{"compound": "wurtzite GaN", "space_group": "P6_3mc, #186", "system": "(Mg(Ga)–Mn(Ga)) defect complex, charge -1, spin 2, about Cs symmetry, nucleus: Ga with 4 N at 1.92 to 1.96 Å, 3.18 Å from the atom with the most spin, mean of 2 alike", "method": "HSE06", "remark": "the isotropic part lacks core polarization", "⁶⁹Ga principal hyperfine coupling constant (smallest in magnitude) [MHz]": 23.7, "⁶⁹Ga principal hyperfine coupling constant (second largest in magnitude) [MHz]": 24.2, "⁶⁹Ga principal hyperfine coupling constant (largest in magnitude) [MHz]": 28.7}
{"compound": "β-Ga2O3", "system": "(Be(Ga)–V(O)) defect complex, charge 0, spin 1/2, on the Ga site with 4 O at a mean 1.84 Å and the O site with 3 Ga at a mean 1.91 Å, about Cs symmetry, nucleus: Ga with 5 O at 1.93 to 2.07 Å, with the most spin, mean of 2 alike", "method": "HSE06", "remark": "this charge is never the stable one; the isotropic part lacks core polarization", "⁶⁹Ga principal hyperfine coupling constant (smallest in magnitude) [MHz]": 1171, "⁶⁹Ga principal hyperfine coupling constant (second largest in magnitude) [MHz]": 1172, "⁶⁹Ga principal hyperfine coupling constant (largest in magnitude) [MHz]": 1270}